Calculated properties

LiVOF4 (#2)
functional: r2SCAN
net spin moment: 0.00 μB per atom

Hf6FePb2 (#189)
functional: r2SCAN
V/N: 21.3 Å³/atom

NaV2O4 (#59)
functional: r2SCAN+U
incompressibility: 86 GPa

Sr4Hf3O10 (#139)
functional: r2SCAN+rVV10
mass per unit volume: 7.11 g/cm³
formation energy ΔE_cp relative to the most competing phases: 33 meV/atom
atomisation energy per atom: 6.92 eV atom⁻¹

TaNb2Mo2 (#63), (001) surface plane
functional: r2SCAN
WF: 4.64 eV

TaSn2 (#70)
functional: LDA
shear modulus: 58 GPa
E-modulus: 149 GPa

TiAsTe (#71), (011) surface plane
functional: r2SCAN
NH3 adsorption energy ΔE_ads in the molecular state from r2SCAN: -0.75 eV

Ba4HfO6 (#167)
functional: r2SCAN
static dielectric constant: 24.7

SrTi2Nb2O6 (#123)
functional: HSE06
mass per unit volume: 5.82 g/cm³
formation energy ΔE_cp relative to the most competing phases: 50 meV/atom

Al2SnO5 (Cmcm)
functional: r2SCAN0
net spin moment: 0.00 μB per atom

GdY3Fe4O12 (#6)
functional: r2SCAN+U
incompressibility: 193 GPa

CaLaGa3O7 (#35), (221) surface plane
functional: learned potential, on a structure that it relaxed and DFT didn't
fluorine adsorption energy predicted by a machine-learning interatomic potential on a structure optimised by the potential rather than by DFT: -0.12 eV

bismuth(III) oxide (Bi2O3) (#114), (101) surface plane
functional: r2SCAN
surface energy per unit area: 0.37 J m⁻²

YCuW2O8 (#13)
functional: DD-r2SCANH with spin-orbit coupling
E_g^dir − E_g (DD-r2SCANH): 0.13 eV

Ca2ZrO4 (#55), (010) surface plane
functional: the study of adsorption in HSE06+D4 (starting from r2SCAN's structures)
ΔE_F* (HSE06+D4): 0.889 eV

CdC2O2N2H6I2 (#2)
functional: DD-r2SCANH with spin-orbit coupling
E_g^dir − E_g (DD-r2SCANH): 0.10 eV

Nb5Si3 (I4/mcm)
functional: r2SCAN
shear modulus: 113 GPa
E-modulus: 285 GPa
observed: Young's modulus = 330 GPa

CsIn5S8 (#12)
functional: r2SCAN+rVV10
V/N: 23.9 Å³/atom

ErFe5Al7 (#44)
functional: r2SCAN
incompressibility: 123 GPa

Nb4VNi4P4 (I4/m)
functional: r2SCAN
shear modulus: 120 GPa
E-modulus: 306 GPa

BaLaCuS3 (#63)
functional: r2SCAN
mass per unit volume: 4.77 g/cm³
formation energy ΔE_cp relative to the most competing phases: 9 meV/atom
atomisation energy per atom: 5.11 eV atom⁻¹

Sr2La2O5 (#63)
functional: DD-r2SCANH with spin-orbit coupling
E_g^dir − E_g (DD-r2SCANH): 0.10 eV

SrCu2O2 (#141)
functional: PBEsol
net spin moment: 0.00 μB per atom

La12Ni23Rh36Cu (#187)
functional: r2SCAN
incompressibility: 175 GPa